Computed values

gaseous SiOF(OH), name: fluoro(hydroxo)oxosilicon by binary-encounter-Bethe (BEB) theory on Hartree-Fock orbitals with an ωB97M-V threshold (remark: not checked against measurements) → electron-impact ionization rate coefficient (Maxwellian electrons, kT = 2 eV) 6.7e-17 m³/s, electron-impact ionization rate coefficient (Maxwellian electrons, kT = 3 eV) 6.8e-16 m³/s, electron-impact ionization rate coefficient (Maxwellian electrons, kT = 5 eV) 5.4e-15 m³/s, electron-impact ionization rate coefficient (Maxwellian electrons, kT = 10 eV) 3.4e-14 m³/s
a-Al2O3 slab with 7.2 surface OH per nm², GeH4 adsorbed, cell footprint 1.11 nm² by HSE06-D3(BJ)//r²SCAN+rVV10 (remark: not checked against measurements; includes a surface proton's move; one patch of a glass that a learned potential made; the slab has a lower form) → molecular adsorption energy (negative if bound) -0.51 eV
Cu3Al (space group Pmmn), Al_Cu-V_Cu pair, a < b setting by PBEsol + transition-state theory with r²SCAN vibrations (remark: the same calculation in r2SCAN missed its lab check on diffusion in compounds; a lower path may exist) → log10 of the defect's own diffusion coefficient in cm²/s at 300 °C (along b) -9.8
a-In–Ga–Zn–O with cation ratio In:Ga:Zn = 1:2:1, O atom (bonded to 2 Ga and 1 Zn; to 3 Ga and 1 Zn without the defect; 3.81 Å from the defect) at an O vacancy holding two H (charge +2; as one H on metal and a hydroxyl; the missing O was bonded to 1 Ga and 3 Zn; nearest metals Zn at 1.8 Å, Zn at 1.9 Å, Zn at 2.1 Å, Ga at 2.4 Å and In at 3.4 Å) by r2SCAN (remark: not checked against measurements; a learned potential made the glass; without the cell's charged background, about 0.2 eV higher per unit of positive charge; with the core hole its sign may differ) → initial-state O 1s binding-energy shift (relative to its element's mean in the defect-free film) -0.26 eV, initial-state O 1s binding-energy shift (relative to the same atom without the defect) 0.29 eV
aqueous Ge(OH)3-OSi(OH)3 + HF reaction (Ge–O cleavage, SiGe oxide cluster model), 3 added explicit waters, c(etchant) = 1 mol/L, along the associative path by ωB97M-V/SMD//B3LYP-D4 (remark: this method missed its lab check) → electronic energy of the reactant complex relative to the separated reactants -57.5 kJ/mol, electronic energy of the first transition state relative to the separated reactants (Ge-F forms) -40.6 kJ/mol, electronic energy of the first intermediate relative to the separated reactants (adduct) -65.5 kJ/mol, electronic energy of the second transition state relative to the separated reactants (H transfer) -51.0 kJ/mol, electronic energy of the second intermediate relative to the separated reactants (adduct) -54.9 kJ/mol, electronic energy of the third transition state relative to the separated reactants (Ge-O breaks) -47.3 kJ/mol
(-111) facet of monoclinic HfO2 hydroxylated to 2.3 terminal and 2.3 bridging OH sites per nm², band of the Hf-O stretch of O bonded to Hf and Si (mixed with the skeletal bend at Si bonded to three C and O; one mode per cell) at the reacting site after the step O-H* + SiMe3Cl → O-SiMe3* + HCl, cell covering 1.3 square nanometres by PBEsol (remark: not checked against measurements; the product may have lower forms; less sure, as it couples to atoms that were held) → infrared intensity (per cell, field normal to the surface) 8.3 km/mol
Lu8Te (space group P-62m), geometry optimized at the r²SCAN level by LAK + Boltzmann transport with a constant mean free path (remark: the same calculation in r2SCAN missed its lab check; so anisotropic that a polycrystal's value can lie far from the mean) → apparent carrier density from the size of the mean Hall coefficient at 295 K 3.59 ×10²² cm⁻³, Hall mobility at 295 K per nm of mean free path 0.778 cm²/(V s)
RuO4* on Al-terminated RuAl(100) by RPBE//rev-vdW-DF2 (remark: the same calculation in rev-vdW-DF2 missed its lab check on binding energies; the surface itself rearranges) → harmonic free energy of adsorption at 10 Pa (200 °C) -4.83 eV, harmonic free energy of adsorption at 10 Pa (300 °C) -4.55 eV, harmonic free energy of adsorption at 10 Pa (400 °C) -4.26 eV
*CCHCHCHCHC → *CCHCHCCHC + *H over Ru(0001) by r²SCAN+rVV10//rev-vdW-DF2 (remark: not checked against measurements) → reaction energy (each species adsorbed separately) -0.29 eV
intermediate minimum on the potential energy surface for the gas-phase ligand exchange Al(CH3)2Cl + AlI3 → Al(CH3)2I + AlClI2, singlet, with both the reactant and the product bonds by PBE0-D3(BJ)//ωB97X-D3(BJ) (remark: not checked against measurements) → enthalpy at 298 K relative to the separated reactants -124.9 kJ/mol
amorphous In-Ga-Zn oxide (In:Ga:Zn = 1:1:4), In atom (neighbours O at 2.15, 2.18, 2.19, 2.26 and 2.43 Å; H at 1.77 Å; nearest metal Zn at 3.10 Å; 1.77 Å from the defect) at interstitial H (charge -1; as H on metal; nearest metals In at 1.8 Å, Ga at 2.4 Å, Zn at 2.6 Å, Zn at 2.7 Å and Ga at 3.3 Å) by r²SCAN ΔSCF (remark: not checked against measurements; a learned potential made the glass; usually not the lowest form at this charge; without the cell's charged background, about 0.2 eV higher per unit of positive charge) → core-level In 3d binding-energy shift (relative to its element's mean in the defect-free film) -0.24 eV
amorphous SiO_x (x = 1.75) in a supercell of composition Si40O70, reaction Si-O + NH3 → Si-NH2 + H-O of one molecule with one Si-O bond, at one 1.63 Å bond picked as typical, with the attacked Si bonded to 3 O and 1 Si, and the leaving O to 2 Si at an angle of 144° to the bond, in the product by r²SCAN+rVV10 (remark: the glass is a bond-switching model; other bonds change too) → Bader charge of the attacked Si 2.39 e, Bader charge of the leaving O -1.45 e, Bader charge of the molecule's N -1.63 e, Bader charge of the transferred H 0.64 e
hydrogen-passivated Si(100)-2×1 surface with a single H on every dimer atom, surface Si atom (bonded to 3 Si, and to O of the adsorbate; level with the adsorbate-free surface's top heavy atom) beside reacted hexafluoroacetylacetone (enol) (turned into C5H3F6O2 (with H from the slab, on Si)), areal coverage of 0.85 per square nanometer by PBEsol ΔSCF on r²SCAN+rVV10 geometries (remark: its lab check passed, but had no case like this; other products may be lower) → core-level Si 2p3/2 binding energy (from the vacuum level of the adsorbate-free surface, calibrated to one measured line) 104.93 eV, core-level Si 2p3/2 binding-energy shift (relative to the substrate's own line) 0.94 eV
bond scission in CH2NH* yielding CH2N* + H* on Si-terminated TiSi(210) (axes chosen so that b < c < a) by harmonic transition-state theory on r²SCAN+rVV10//rev-vdW-DF2 (remark: the same calculation in rev-vdW-DF2 missed its lab check on barriers) → log10 of the forward rate constant in s⁻¹ (200 °C) 5.4, log10 of the forward rate constant in s⁻¹ (300 °C) 6.9, log10 of the forward rate constant in s⁻¹ (400 °C) 7.9, log10 of the backward rate constant in s⁻¹ (300 °C, per site at unit coverages) 2.6, log10 of the reaction probability per collision from the gas (300 °C) 0.0
a free-standing (11-20) film of 4 cation layers cut from hexagonal (P-3m1) La2O3, indexed on a 3.9 × 3.9 × 6.1 Å cell, bare by r²SCAN+rVV10 (remark: not checked against measurements) → mean bond length of O bound to 3 cations (at the surface) 2.36 Å, mean Bader charge of O bound to 3 cations (at the surface) -1.37 e, mean bond length of O bound to 4 cations (at the surface) 2.50 Å, mean Bader charge of O bound to 4 cations (at the surface) -1.39 e
amorphous indium gallium oxide with an atomic In:Ga ratio of 3:1, O atom (bonded to 4 In; 2.81 Å from the defect) at interstitial H (charge +1; as a hydroxyl; nearest metals In at 2.5 Å, In at 2.7 Å, In at 2.7 Å, In at 2.9 Å and In at 3.2 Å) by r2SCAN (remark: such values missed their lab check; a learned potential made the glass) → quadrupole coupling C_Q of ¹⁷O 3.93 MHz, field-gradient asymmetry η 0.80
AlH(CH3)2 adsorbed on the Al-terminated θ-CuAl2(001) surface by detailed balance with unit sticking on rev-vdW-DF2 (remark: this method missed its lab check on binding energies) → log10 of the desorption rate constant in s⁻¹ (200 °C) 1.5, log10 of the desorption rate constant in s⁻¹ (300 °C) 4.2, log10 of the desorption rate constant in s⁻¹ (400 °C) 6.0
2H-WSe2, tungsten–selenium divacancy, 2H polytype, experimental lattice constants, charge state 0 by r2SCAN (remark: such values missed their lab check, which had only other elements) → initial-state Se 3d binding-energy shift from the perfect crystal (mean over 4 atoms 4.2 Å from the defect's centre) 0.27 eV
Si3N4-covered Si(111), Si atom (bonded to 1 H at 1.47 Å and 3 N at 1.69 to 1.79 Å; 1.7 Å from the defect's centre; 3.6 Å into the amorphous Si3N4 from the interface) at an N dangling bond (backed by three Si) (charge -1; 5.1 Å into the amorphous Si3N4 from the interface) in a stack by HSE06 ΔSCF (remark: atoms' shifts narrowly missed their lab check; one small model of the interface; the frozen core made Si's shifts 12% too large in test molecules; includes this model's interface dipole) → core-level Si 2p binding-energy shift (relative to the mean line inside the Si without the defect) 1.39 eV
amorphous gallium zinc oxide with an atomic Ga:Zn ratio of 5:1, O atom (neighbours Ga at 1.85 Å (which has 5 O), Ga at 1.87 Å (2 O), Ga at 1.96 Å (6 O); 2.94 Å from the defect) at an O vacancy holding one H (charge 0; as H on metal; the missing O was bonded to 3 Ga; nearest metals Ga at 1.6 Å, Ga at 1.8 Å, Ga at 2.3 Å, Ga at 3.4 Å and Ga at 3.5 Å) by LAK on r²SCAN geometries (remark: a learned potential made the glass; this form is never the stable one in HSE06) → net s spin on the atom (in its PAW sphere) 0.006 electrons, net p spin on the atom (in its PAW sphere) 0.046 electrons
single Cu adatom on a pseudomorphic Co overlayer two atomic layers thick on Cu(111) by RPBE (remark: the same calculation in r2SCAN+rVV10 missed its lab check on metal adatoms; the added element's arrangement is assumed) → adsorption energy from the free atom (negative if bound) -2.555 eV
a free-standing (-111) film of 8 cation layers cut from monoclinic (P21/c) Hf0.5Zr0.5O2, Hf and Zr in alternate planes, in-plane lattice relaxed, with areas as cut, bare by r²SCAN+rVV10 (remark: not checked against measurements; the k-mesh can miss a band edge) → ionisation energy (face with the higher vacuum level) 6.88 eV, ionisation energy (face with the lower vacuum level) 6.83 eV, electron affinity (face with the higher vacuum level) 2.99 eV, electron affinity (face with the lower vacuum level) 2.94 eV, calculated band gap (counting any surface states) 3.89 eV
aqueous etch step in which acetic acid breaks the Si-O bond of the SiO2 model cluster Si(OSiH3)(OH)2-OSiH3, 3 added explicit waters, c(etchant) = 1 mol/L, along the associative path by LC-ωPBE-D3(BJ)/SMD//B3LYP-D4 (remark: this method missed its lab check) → Gibbs energy barrier at 25 °C (largest rise from the reactants or any minimum reached first) 82.8 kJ/mol, log10 of the Eyring rate per bond in s⁻¹ (25 °C, 1 mol/L of etchant) -1.7
InP3 (space group R-3m) by r²SCAN + Boltzmann transport with electron-phonon scattering (remark: this method missed its lab check on Hall coefficients for a constant mean free path) → ordinary weak-field Hall coefficient at 295 K (negative if electron-like) (field along a) -44.9 ×10⁻¹⁰ m³/C, ordinary weak-field Hall coefficient at 295 K (negative if electron-like) (field along c) -41.7 ×10⁻¹⁰ m³/C, ordinary weak-field Hall coefficient at 295 K (negative if electron-like) (averaged over directions) -43.8 ×10⁻¹⁰ m³/C, phonon-limited Hall mobility at 295 K (from the means over directions) 54 cm²/(V s)
the gas-phase reaction Nb(NEt2)5 + NH3 → Nb(NH2)(NEt2)4 + HNEt2 by r²SCAN-D4//PBE0-D3(BJ) (remark: not checked against measurements; the barrier from the reactants' complex may be much higher) → activation enthalpy at 298 K (one step, from separated reactants) 35.3 kJ/mol
the reaction SiCl* + H* → HCl* + Si* on Mo(111) by r²SCAN+rVV10//rev-vdW-DF2 (remark: the same calculation in rev-vdW-DF2 missed its lab check; probably too high; only an estimate, as no saddle converged; a reactant or product has no intact minimum) → activation barrier from the separately adsorbed reactants 1.44 eV
amorphous In-Ga oxide (In:Ga = 1:5), In atom (neighbours O at 2.11, 2.16, 2.18, 2.20, 2.33 and 2.40 Å; nearest metal Ga at 3.17 Å; 6.76 Å from the defect) at an O vacancy holding one H (charge 0; as H on metal; the missing O was bonded to 3 Ga; nearest metals Ga at 1.8 Å, Ga at 2.1 Å, Ga at 2.3 Å, Ga at 3.2 Å and Ga at 3.3 Å) by r2SCAN (remark: not checked against measurements; a learned potential made the glass; it may ionize in a larger cell; this method's Ga and In couplings were 30 to 70% too small in two measured radicals; the isotropic part lacks core polarization; this form is never the stable one in HSE06) → isotropic ¹¹⁵In hyperfine coupling 35.5 MHz, principal ¹¹⁵In hyperfine value (smallest in size) 35.2 MHz, principal ¹¹⁵In hyperfine value (middle in size) 35.5 MHz, principal ¹¹⁵In hyperfine value (largest in size) 35.9 MHz
third transition state in the aqueous cleavage of the Ti-O bond of Ti(OH)3-OTi(OH)3 (a cluster model of TiO2) by H2O2 (keeping its O-O bond), 3 further explicit waters, etchant at 1 mol/L, a path on which the metal first binds the new group; at this point: Ti-O forms and H transfer by B3LYP-D4/C-PCM → Ti-O distance (bond to the leaving group) 1.902 Å, magnitude of the imaginary frequency 204 cm-1, Ti-O distance (forming bond) 1.986 Å, angle between the forming bond and the bond to the leaving group 134 degrees
Mo-doped SnO2 (P42/mnm, 6.25% of Sn sites substituted, 1.7×10²¹ cm⁻³), periodic dopants in the neutral charge state, lattice vectors of the r2SCAN-relaxed undoped host by r2SCAN (remark: the same calculation in HSE06 missed its lab check; dopant states pin the Fermi level, so the carrier count is an estimate) → change from spin-orbit coupling in the optical effective mass (undoped host with as many electrons in rigid bands) 0.0 %
ordered Sc0.125Al0.875N (space group Cm), Mg-on-Al substitution, chemically ordered alloy, 2a site, 4 N neighbors, mean bond length 1.91 Å by DD-RSH-CAM (remark: a lower state may be missing; this method missed its lab check on levels) → zero phonon line (electron capture at charge 0) 4.66 eV, relaxation energy (electron capture at charge 0) 0.80 eV, mean phonon energy (electron capture at charge 0) 73 meV, lower bound on the Huang Rhys factor (electron capture at charge 0) 11.0, classical barrier to nonradiative capture (electron capture at charge 0) 4.66 eV, emission peak if radiative (electron capture at charge 0) 3.86 eV
ZrSi (space group Cmcm), Si monovacancy by PBEsol + transition-state theory with r²SCAN vibrations (remark: the same calculation in r2SCAN missed its lab check on diffusion in compounds) → log10 of the defect's own diffusion coefficient in cm²/s at 300 °C (along c) -9.0
gaseous ZnEt(OiPr), name: ethyl(isopropoxo)zinc by B2GP-PLYP-D3(BJ)//ωB97X-D3(BJ) (remark: not checked against measurements; the ion is at best metastable) → adiabatic electron affinity -0.14 eV, anion vertical detachment energy 0.77 eV